First-principles data

1. Co2Pt2PdNi (P4mm), under biaxial strain of -1.5% in the (001) plane: LDA theoretical electronic band gap 0.00 eV
2. Ag3AsS4 (I-42m): HSE06 theoretical electronic band gap 1.56 eV
3. Ni2Pd2Au3In2 (P-1), P-1 order with 57% unlike pairs: SG4 theoretical electronic band gap 0.00 eV
4. BaNbS3 (Pm-3m), +1.5% biaxial strain in the (001) plane, other dimensions held: r2SCAN theoretical electronic band gap 0.00 eV
5. Ca2MgSi2Se7 (P-421m): DD-PBE0 theoretical electronic band gap 3.45 eV
6. AgAuCu4 (C2/m): optB86b-vdW theoretical electronic band gap 0.00 eV
7. V6Cr2Mo3In (Immm), at 3 GPa: HSE06 theoretical electronic band gap 0.00 eV
8. MgMnSe2 (P4/mmm), at 5 GPa: r2SCAN (remark: not the ground state) theoretical electronic band gap 0.00 eV
9. TiW2NiSi4 (Pm), +2.4% uniaxial strain parallel to [010]: PBEsol theoretical electronic band gap 0.00 eV
10. TiFe2Cd (P4/mmm): HSE06 (remark: doubtful) theoretical electronic band gap 0.00 eV
11. ordered In0.2Al0.8P0.2Sb0.8 (I-4), at 1 GPa: evGW0@r2SCAN theoretical electronic band gap 1.78 eV
12. La2Ir3GeSi4 (P-4m2), at 1.5 GPa: r2SCAN theoretical electronic band gap 0.00 eV
13. MgCdZn2O4 (Cmmm): r2SCAN theoretical electronic band gap 1.49 eV
14. ZnCoCr3AlSe8 (R3m): vdW-DF2 (remark: not the ground state) theoretical electronic band gap 0.00 eV
15. Ba2UMnS6 (Fm-3m), [110] axis strained by +1.5%, remaining dimensions unchanged: TASK (remark: doubtful: the run may have ended in a false, metastable or unconverged electronic or spin state) theoretical electronic band gap 0.51 eV
16. SnGe3Te4 (R-3m): WC (remark: doubtful: the gap is so narrow that the bands may be crossed or inverted) theoretical electronic band gap 0.04 eV
17. HfCuSn (Pnma): MS-B86bl theoretical electronic band gap 0.00 eV
18. NbAuIn (P63/mmc): HSE06 theoretical electronic band gap 0.00 eV
19. Cs2LiNF6 (Fm-3m), at 3 GPa: GLLB-SC theoretical electronic band gap 4.88 eV
20. ordered BiSbSe1.5Te1.5 (R3m), ordering with R3m symmetry, 0% of pairs unlike: AK13 theoretical electronic band gap 0.40 eV
21. Au5Zn3 (P4/mmm), under biaxial strain of +1% in the (001) plane: HSE03+SOC theoretical electronic band gap 0.00 eV
22. Cr2Ir (Fd-3m), under biaxial strain of +0.5% in the (001) plane: HSE06 theoretical electronic band gap 0.00 eV
23. Pd3In (Pm-3m), +1.6% uniaxial strain parallel to [111]: HSE06 theoretical electronic band gap 0.00 eV
24. CdScPdNi (P-43m): AM05 theoretical electronic band gap 0.00 eV
25. MnB2 (P6/mmm), +1.2% uniaxial strain parallel to [0001]: PBEsol+DMFT theoretical electronic band gap 0.00 eV [lab value: unstrained MnB2 (P6/mmm): band gap = 0 eV (a metal, no gap)]
26. SnSb2Te4 (R-3m), at 4.5 GPa: r2SCAN+rVV10 theoretical electronic band gap 0.00 eV
27. La3Pt2CuIn3 (P-62m): GAM theoretical electronic band gap 0.00 eV
28. Ba2HfO4 (I4/mmm), +1% (110) biaxial strain, out-of-plane dimension fixed: HSE06@PBE theoretical electronic band gap 4.99 eV
29. TaWMo2S8 (Cm), under biaxial strain of -2.4% in the (100) plane: LDA theoretical electronic band gap 0.00 eV
30. Ca5Au2 (C2/c), -2.4% uniaxial strain along [010]: PBEsol theoretical electronic band gap 0.00 eV
31. Al3BNP3 (Cm), +2% biaxial strain in the (010) plane, other dimensions held: revM06 theoretical electronic band gap 2.17 eV
32. C10H10Br2N2Pd (C2/m): rVV10 theoretical electronic band gap 1.76 eV